Crystal, Case, Method, Remark, Harmonic wavenumber [cm-1]
α-cristobalite SiO2(101) with 4.9 single silanols per nm², "band of the antisymmetric O-C stretch of CH bonded to two O (mixed with the bend of CH bonded to two O; one mode per cell) at the reacting site after the step O-Ru(C5H5)* + HCOOH → O-Ru(O2CH)* + CpH (earlier: RuCp2 binds at O-H and loses Cp as CpH), 1.6 nm² cell", PBEsol, such values missed their lab check in r2SCAN+rVV10; the product may have lower forms, 1504